Simulation summary

We ran r2SCAN+U ΔSCF, scaled to measurement on Cs2NaYBr6 (space group I4/m) and found that its estimated lowest 4f→5d absorption energy of Ce³⁺ is 3.47 eV. When HfSc₂Ge₃ (space group No. 63) is calculated with DFT (r2SCAN), the formation energy is -0.8 eV atom⁻¹.